DFT results

| formula | space group | system | functional | remark | result |
|---|---|---|---|---|---|
| V2MoO6 | P42/mnm | (100) surface, 9.3 Å film | HSE06 | - | maximum site-projected spin moment 1.397 μ_B |
| LaCu4In | Cmmm | - | PBEsol | - | V/N 17.0 Å³ per atom |
| GeAs<sub>2</sub>Te<sub>4</sub> | R-3m | iron-for-germanium substitution, 14.3% Fe-doped | HSE06 | doubtful: the k-points may have missed a band edge, or a crossing of bands | calculated maximum bandgap in the neighbourhood of the Fermi energy 0.972 eV; calculated HOMO-LUMO energy gap ΔE<sub>HL</sub> 0.972 eV |
| silver(I) arsenate | P-43n | - | LDA | - | mean density of states in a window of roughly ±0.4 eV centred on E<sub>F</sub> 0.317 states/eV per atom |
| Y2AuSi2 | P4/mbm | (100) surface, 13.6 Å film | r2SCAN+rVV10 | - | mean density of states in a window of roughly ±0.2 eV centred on E<sub>F</sub> 0.466 states/eV per atom |
| Ti<sub>6</sub>Zn<sub>5</sub>CoN<sub>2</sub> | Cm | two dopants in close proximity | r2SCAN | - | minimum distance between the two cobalt atoms 2.419 Å |
| MnPt3O8 | - | neutral Pt vacancy in a sheet, 36-atom cell | HISS | not the ground state; doubtful: the run may have ended in a false, metastable or unconverged electronic or spin state | valence band maximum below the vacuum level 9.03 eV |
| Sc3Zn2In | P4/mmm | W substituting for Sc (8-fold site), 1 in 12 | PBEsol | - | mean density of states in a window of roughly ±0.4 eV centred on E<sub>F</sub> 0.684 states/eV per atom |
| CrPtPd<sub>6</sub> | P4/mmm | neutral platinum antisite on the palladium site (site 1 of 2), 32-atom supercell | r2SCAN+rVV10 | doubtful | total spin moment per cell 7.496 μ_B |
| Ta3Nb2Au | P4/mmm | - | PET-OMAD-S (machine-learned potential) | - | V/N 17.5 Å³ per atom |
| LaPd9In2 | P4/mmm | - | HSE06 | - | mean density of states in a window of roughly ±0.4 eV centred on E<sub>F</sub> 0.378 states/eV per atom |
| Mn8FeCoPt6 | Fmmm | - | vdW-DF2 | not the ground state | mean density of states in a window of roughly ±0.4 eV centred on E<sub>F</sub> 0.861 states/eV per atom; spin polarization around the Fermi energy 12.54 %; maximum site-projected spin moment 3.540 μ_B |
| FrVTe2 | C2/c | (001) surface, 11.3 Å film | r2SCAN+D3(BJ) | - | maximum site-projected spin moment 2.215 μ_B |
| Ga<sub>3</sub>P<sub>2</sub>As | Cc | (010) surface, 17.5 Å thick film | PBEsol | - | electron affinity 4.24 eV |
| MgCu<sub>4</sub>P<sub>2</sub> | P4<sub>2</sub>/mnm | (001) surface, 9.3 Å thick film | r2SCAN | - | mean density of states in a window of roughly ±0.2 eV centred on E<sub>F</sub> 0.155 states/eV per atom |
| Ba2Ag4Zn3Ga | P-4m2 | neutral Ag vacancy (site 1 of 3), 30-atom cell | r2SCAN | - | mean density of states in a window of roughly ±0.4 eV centred on E<sub>F</sub> 0.520 states/eV per atom |
| TiNi<sub>4</sub>Al<sub>5</sub> | P4/mmm | (101) surface, 11.2 Å thick film | r2SCAN | - | surface energy per unit area 2.40 J/m2 |
| Mg2Rh | I4/mmm | (110) surface, 6.7 Å film | r2SCAN | - | work function 4.06 eV |
| Sc<sub>3</sub>Zr | P-6m2 | (11-20) surface, 6.5 Å thick film | HSE06 | doubtful: it includes the strain energy of another functional's geometry | surface energy per unit area 1.36 J/m2 |
| Fe<sub>5</sub>Ga | Cmmm | (100) surface, 5.9 Å thick film | r2SCAN | - | surface energy per unit area 2.25 J/m2 |
| Ge<sub>2</sub>SnTe<sub>4</sub> | C2/m | - | SevenNet-0 (machine-learned potential) | - | lowest q = 0 optical phonon frequency ν<sub>opt</sub> (minus sign if imaginary) 20.25 cm^-1 |
| ordered Hf<sub>0.5</sub>Zr<sub>0.5</sub>S<sub>2</sub> | C2/c | freestanding sheet, number of layers: 1 | HSE06+D3 | - | electron affinity 5.01 eV |
| MnSnIn4S8 | R3m | neutral S vacancy (next to 3 In and 1 Sn), 28-atom cell, from the pure elements | PET-OMat-S (machine-learned potential) | not the ground state | formation energy 1.68 eV |
| MnPt<sub>2</sub>Al | P4/mmm | - | PBEsol+SOC | not the ground state | magnetic moment per atom 1.06 μB/atom |
| BaAg<sub>2</sub>BiAs | P4/nmm | - | PBEsol | - | mean density of states in a window of roughly ±0.4 eV centred on E<sub>F</sub> 0.270 states/eV per atom |
| W<sub>2</sub>SnTe<sub>2</sub>S<sub>2</sub>Se<sub>2</sub> | - | freestanding sheet | PBEsol | - | mean density of states in a window of roughly ±0.4 eV centred on E<sub>F</sub> 0.331 states/eV per atom |
| Ti<sub>2</sub>ZnAl | P4/mmm | (110) surface, 9.9 Å thick film | MS1 | - | calculated bandgap energy 0.00 eV |
| Ba<sub>3</sub>InSe<sub>4</sub>Br | Fmmm | sulfur-for-bromine substitution, 1 of 4 replaced | optB88-vdW | doubtful: it includes the strain energy of another functional's geometry | ΔE<sub>sub</sub> 2.23 eV |
| Pd2Ni2GeSi | P4mm | Co substituting for Ni, 1 in 8 | r2SCAN+rVV10 | - | mean density of states in a window of roughly ±0.4 eV centred on E<sub>F</sub> 0.184 states/eV per atom |
| ScPdNi<sub>4</sub> | F-43m | - | PET-OMat-S (machine-learned potential) | - | longitudinal wave speed c<sub>L</sub> in a polycrystal 5.622 km s⁻¹; transverse elastic wave velocity in the polycrystal 3.050 km s⁻¹; Debye temperature from elastic constants 431.6 K |
| TaMo2Se2Te4 | P3m1 | - | HSE06 | - | mean density of states in a window of roughly ±0.4 eV centred on E<sub>F</sub> 0.348 states/eV per atom |
| CdZn<sub>2</sub>Se<sub>3</sub> | - | freestanding sheet | PBEsol | - | calculated maximum bandgap in the neighbourhood of the Fermi energy 2.154 eV; calculated HOMO-LUMO energy gap ΔE<sub>HL</sub> 2.154 eV |